At the r2SCAN+rVV10 level, WMoTeSeS2 (P3m1) shows a Te 5p electron count per atom (filled states) of 4.1, an EF-referenced center of mass of the occupied Te 5p partial DOS of -3.64 eV, a Se 4p electron count per atom (filled states) of 4.2, an EF-referenced center of mass of the occupied Se 4p partial DOS of -3.91 eV, a S 3p electron count per atom (filled states) of 4.3 and an EF-referenced center of mass of the occupied S 3p partial DOS of -4.69 eV.

At the r2SCAN+rVV10 level, InPbNaCl₄ (P2₁/m) shows a Cl 3p electron count per atom (filled states) of 5.5 and a band center ε_3p − E_VBM of occupied Cl states of -2.24 eV.

At the r²SCAN level, RuV₂Ge (P2₁/m) shows a V 3d electron count per atom (filled states) of 4.0, an EF-referenced center of mass of the occupied V 3d partial DOS of -1.81 eV, a Ru 4d electron count per atom (filled states) of 7.4, an EF-referenced center of mass of the occupied Ru 4d partial DOS of -3.02 eV, a Ge 4s electron count per atom (filled states) of 1.3 and an EF-referenced center of mass of the occupied Ge 4s partial DOS of -9.96 eV.

According to r2SCAN+rVV10, VAuK₂S₄ (Fddd) has a S 3p electron count per atom (filled states) of 4.7 and a band center ε_3p − E_VBM of occupied S states of -2.96 eV.

At the r²SCAN level, Ir₄TiY₂P₃ (P4̄m2) shows an Y 4d electron count per atom (filled states) of 2.2, an EF-referenced center of mass of the occupied Y 4d partial DOS of -3.16 eV, a Ti 3d electron count per atom (filled states) of 2.9, an EF-referenced center of mass of the occupied Ti 3d partial DOS of -2.54 eV, an Ir 5d electron count per atom (filled states) of 7.9 and an EF-referenced center of mass of the occupied Ir 5d partial DOS of -3.65 eV.

According to r²SCAN, AgPd(IO3)3 (P-1) has an O 2p electron count per atom (filled states) of 4.8 and a band center ε_2p − E_VBM of occupied O states of -3.56 eV.

At the r²SCAN level, potassium plumbate (Pnma) shows an O 2p electron count per atom (filled states) of 5.0 and a band center ε_2p − E_VBM of occupied O states of -1.08 eV.

According to r2SCAN+U, SnCu₂F₈ (C2/m) has a Cu 3d electron count per atom (filled states) of 9.1, a band center ε_3d − E_VBM of occupied Cu states of -3.01 eV, a Sn 5s electron count per atom (filled states) of 0.5, a band center ε_5s − E_VBM of occupied Sn states of -7.60 eV, a Sn 5p electron count per atom (filled states) of 0.6 and a band center ε_5p − E_VBM of occupied Sn states of -4.99 eV.